formula & space group & case & theory & remark & result \\
\hline
tetragonal Cd$_{5}$OS$_{4}$ & I$\bar{4}$m2, #119 & (100)-oriented surface, 6.1 Å film & DFT (LDA) & doubtful: the cells may differ in a second way, such as a distortion that only some of them made, so their differences needn't come from the stated change & EA 4.8 eV \\
CsRbPb2Bi2 & Imm2 & (010) surface, 7.0 Å film & DFT-r2SCAN & - & calculated band gap 1.0 eV \\